Calculated properties

tin sesquioxide in R-3, No. 148, O monovacancy (V_O)
functional: r2SCAN+rVV10 with HSE06 band edges
ZPL (h⁺ capture at q = -1): 2.22 eV
Franck-Condon shift d_FC for capture of a hole by a center of charge -1: 0.47 eV
average phonon energy ⟨ħω⟩ for hole trapping at a defect of charge -1: 46 meV
ΔE_b (classical, nonradiative hole capture, q = -1): 1.64 eV
emission maximum assuming radiative hole capture by a center of charge -1: 1.75 eV
photoluminescence linewidth at 300 K for recombination of a valence-band hole with the defect in charge state -1: 0.41 eV

AgNb3O8 (silver niobium oxide) in Ibam, No. 72, O monovacancy (V_O), Wyckoff 8j, x = 0.11, y = 0.57, z = 0
functional: r2SCAN with HSE06 band edges
remark: further charges may be stable
ZPL (h⁺ capture at q = 0): 2.25 eV
Franck-Condon shift d_FC for capture of a hole by a center of charge 0: 0.67 eV
average phonon energy ⟨ħω⟩ for hole trapping at a defect of charge 0: 60 meV
S (Huang–Rhys, lower bound) for h⁺ capture at q = 0: 11.2
ΔE_b (classical, nonradiative hole capture, q = 0): 0.94 eV
emission maximum assuming radiative hole capture by a center of charge 0: 1.59 eV

AsS2 in P21, No. 4, N-on-S substitution (N_S), on the 2a site, fractional coordinates 0.32, 0.51, 0.98
functional: r2SCAN+rVV10 with HSE06 band edges
E_ZPL (electron capture, initial charge 0): 1.19 eV
Franck-Condon shift d_FC for capture of an electron by a center of charge 0: 0.41 eV
avg. phonon energy (e⁻ capture at q = 0): 36 meV
S (Huang–Rhys, lower bound) for e⁻ capture at q = 0: 11.4
classical activation energy for non-radiative electron capture by a centre of charge 0: 0.38 eV
vertical emission energy for radiative electron capture by the 0 state: 0.79 eV

copper(I) oxide in Pn-3m, No. 224, Cd-on-Cu substitution (Cd_Cu)
functional: r2SCAN with HSE06 band edges
ZPL (h⁺ capture at q = 0): 1.28 eV
Franck-Condon shift d_FC for capture of a hole by a center of charge 0: 0.15 eV
average phonon energy ⟨ħω⟩ for hole trapping at a defect of charge 0: 32 meV
ΔE_b (classical, nonradiative hole capture, q = 0): 2.11 eV
emission maximum assuming radiative hole capture by a center of charge 0: 1.13 eV
photoluminescence linewidth at 300 K for recombination of a valence-band hole with the defect in charge state 0: 0.22 eV

MgHf2O5 in Cmcm, Cl on O's site, site 4c at 0 0.77 0.25
functional: r2SCAN with HSE06 band edges
remark: further charges may be stable
ZPL (h⁺ capture at q = 0): 5.26 eV
Franck-Condon shift d_FC for capture of a hole by a center of charge 0: 1.44 eV
average phonon energy ⟨ħω⟩ for hole trapping at a defect of charge 0: 49 meV
S (Huang–Rhys, lower bound) for h⁺ capture at q = 0: 29.3
ΔE_b (classical, nonradiative hole capture, q = 0): 2.55 eV
emission maximum assuming radiative hole capture by a center of charge 0: 3.83 eV

kyanite-type Al2GeO5, Al self-interstitial (Al_i)
functional: r2SCAN with HSE06 band edges
remark: further charges may be stable
E_ZPL (electron capture, initial charge +3): 3.36 eV
Franck-Condon shift d_FC for capture of an electron by a center of charge +3: 2.57 eV

K5Na3Mo4O16 (potassium sodium molybdenum oxide) in P1, No. 1, Na monovacancy (V_Na), on the 1a site, fractional coordinates 0.34, 0.67, 0.68
functional: r2SCAN with HSE06 band edges
E_ZPL (electron capture, initial charge 0): 4.11 eV
Franck-Condon shift d_FC for capture of an electron by a center of charge 0: 2.50 eV
avg. phonon energy (e⁻ capture at q = 0): 44 meV
classical activation energy for non-radiative electron capture by a centre of charge 0: 0.26 eV
vertical emission energy for radiative electron capture by the 0 state: 1.61 eV
emission bandwidth at 300 K for electron capture by a center of charge 0: 0.94 eV

Mg2CdTe3 (magnesium cadmium telluride) in Cc, No. 9, Li-on-Mg substitution (Li_Mg), on the 4a site, fractional coordinates 0.0, 0.25, 0.5
functional: r2SCAN+rVV10 with HSE06 band edges
remark: further charges may be stable
E_ZPL (electron capture, initial charge 0): 2.20 eV
Franck-Condon shift d_FC for capture of an electron by a center of charge 0: 0.44 eV
avg. phonon energy (e⁻ capture at q = 0): 23 meV
S (Huang–Rhys, lower bound) for e⁻ capture at q = 0: 19.0
classical activation energy for non-radiative electron capture by a centre of charge 0: 1.76 eV
vertical emission energy for radiative electron capture by the 0 state: 1.76 eV

alpha-NaFeO2-type potassium bismuth sulfide, K-on-Bi antisite defect (K_Bi)
functional: r2SCAN+rVV10 with HSE06 band edges
remark: further charges may be stable
E_ZPL (electron capture, initial charge -1): 1.91 eV

monoclinic hafnium molybdate in C2/c, No. 15, Hf self-interstitial (Hf_i)
functional: r2SCAN with HSE06 band edges
ZPL (h⁺ capture at q = +3): 2.70 eV
Franck-Condon shift d_FC for capture of a hole by a center of charge +3: 0.55 eV
average phonon energy ⟨ħω⟩ for hole trapping at a defect of charge +3: 79 meV
S (Huang–Rhys, lower bound) for h⁺ capture at q = +3: 7.0
ΔE_b (classical, nonradiative hole capture, q = +3): 2.11 eV
emission maximum assuming radiative hole capture by a center of charge +3: 2.15 eV

PNF2 in Cmc21, No. 36, C-on-N substitution (C_N)
functional: r2SCAN+rVV10 with HSE06 band edges
E_ZPL (electron capture, initial charge 0): 4.09 eV
Franck-Condon shift d_FC for capture of an electron by a center of charge 0: 1.18 eV
avg. phonon energy (e⁻ capture at q = 0): 98 meV
classical activation energy for non-radiative electron capture by a centre of charge 0: 1.79 eV
vertical emission energy for radiative electron capture by the 0 state: 2.91 eV
emission bandwidth at 300 K for electron capture by a center of charge 0: 0.82 eV

Ga2GeO5 in Cmcm, No. 63, O self-interstitial (O_i)
functional: r2SCAN with HSE06 band edges
E_ZPL (electron capture, initial charge -1): 2.44 eV
Franck-Condon shift d_FC for capture of an electron by a center of charge -1: 3.00 eV

B-Ta2O5 in C2/c, Au on Ta's site
functional: r2SCAN with HSE06 band edges
E_ZPL (electron capture, initial charge -1): 2.40 eV
Franck-Condon shift d_FC for capture of an electron by a center of charge -1: 1.10 eV
avg. phonon energy (e⁻ capture at q = -1): 70 meV
S (Huang–Rhys, lower bound) for e⁻ capture at q = -1: 15.6
classical activation energy for non-radiative electron capture by a centre of charge -1: 0.38 eV
vertical emission energy for radiative electron capture by the -1 state: 1.30 eV

NaSn2(PO4)3 in R-3c, Sn on Na's site
functional: r2SCAN with HSE06 band edges
remark: further charges may be stable
E_ZPL (electron capture, initial charge +2): 4.63 eV
Franck-Condon shift d_FC for capture of an electron by a center of charge +2: 1.26 eV
avg. phonon energy (e⁻ capture at q = +2): 72 meV
S (Huang–Rhys, lower bound) for e⁻ capture at q = +2: 17.6
classical activation energy for non-radiative electron capture by a centre of charge +2: 2.24 eV
vertical emission energy for radiative electron capture by the +2 state: 3.37 eV

BaY2O4 in Pnma, interstitial Y
functional: DD-RSH-CAM
remark: further charges may be stable
ZPL (h⁺ capture at q = +2): 5.33 eV
Franck-Condon shift d_FC for capture of a hole by a center of charge +2: 0.93 eV
average phonon energy ⟨ħω⟩ for hole trapping at a defect of charge +2: 54 meV
ΔE_b (classical, nonradiative hole capture, q = +2): 5.22 eV
emission maximum assuming radiative hole capture by a center of charge +2: 4.41 eV
photoluminescence linewidth at 300 K for recombination of a valence-band hole with the defect in charge state +2: 0.60 eV

Sr2Ca(BO3)2 in R-3m, O vacancy
functional: r2SCAN with HSE06 band edges
remark: further charges may be stable; The perfect crystal gains by a distortion that a defect or a carrier set off in another calculation, so it is probably unstable at 0 K, and these numbers are for the undistorted form
ZPL (h⁺ capture at q = +1): 2.67 eV
Franck-Condon shift d_FC for capture of a hole by a center of charge +1: 2.15 eV
average phonon energy ⟨ħω⟩ for hole trapping at a defect of charge +1: 78 meV
S (Huang–Rhys, lower bound) for h⁺ capture at q = +1: 27.5
ΔE_b (classical, nonradiative hole capture, q = +1): 0.03 eV